tantalum vanadium carbide TaVC [P3m1, trigonal] by r2SCAN => density of states within about 0.4 eV of the Fermi level 0.421 states/eV per atom
IrPtNi$_{2}$GeSi$_{3}$ [Pm, monoclinic], 1 + 1 superlattice by PBE => density of states within about 0.4 eV of the Fermi level 0.264 states/eV per atom
intermetallic Fe$_{2}$CoPt$_{3}$Ni$_{2}$ [Pmm2, orthorhombic] by PBEsol => density of states within about 0.4 eV of the Fermi level 0.840 states/eV per atom, spin polarisation near the Fermi level -46.73 %, largest spin moment on one atom 3.101 μB
Au [I4/mmm, tetragonal] by PBE => density of states within about 0.4 eV of the Fermi level 0.290 states/eV per atom
W6ReMo [P2/m], 2 + 2 superlattice by PBEsol => density of states within about 0.4 eV of the Fermi level 0.606 states/eV per atom
Ta$_{2}$Ti$_{2}$Si$_{3}$Ge [Pmmm, orthorhombic], 1 + 1 superlattice by MS2 => density of states within about 0.4 eV of the Fermi level 0.479 states/eV per atom
CaIn2 [Fd-3m] by r2SCAN+rVV10 => density of states within about 0.4 eV of the Fermi level 0.448 states/eV per atom
CuPt-ordered Ga2AsSb [R3m] by PBE => density of states within about 0.4 eV of the Fermi level 0.055 states/eV per atom
TaVCN [Pmn2$_{1}$, orthorhombic], 1 + 1 superlattice by revPBE => density of states within about 0.4 eV of the Fermi level 0.607 states/eV per atom
manganese iron tungsten silicide MnFeW$_{2}$Si$_{4}$ [Pmc2$_{1}$, orthorhombic], 2 + 2 superlattice by PBEsol => density of states within about 0.4 eV of the Fermi level 0.633 states/eV per atom, spin polarisation near the Fermi level -1.48 %, largest spin moment on one atom 1.111 μB
intermetallic Nb$_{3}$Ir [Pm-3n, cubic] by SCAN => density of states within about 0.4 eV of the Fermi level 0.641 states/eV per atom
yttrium gold tin germanide Y$_{2}$Au$_{2}$SnGe [P3m1, trigonal], 2 + 2 superlattice by PBEsol (remark: doubtful) => density of states within about 0.4 eV of the Fermi level 0.187 states/eV per atom